{"compound": "CdPbSSe", "space_group": "R3m", "method": "PET-OMAD-S (machine-learned potential)", "volume per atom [Å3/atom]": 23.8}